DFT results

## P-on-In substitution close to the interface of a pseudomorphic In₀.₅Ga₀.₅As layer on InP(001), 6.8 Å inside the InP layer from interface no. 1, 4-fold P coordination
HSE06 results
remark: one site in one model; this method missed its lab check
P3̄1 A_iso for the atom with the most unpaired spin in the -1 charge state: 1445.5 MHz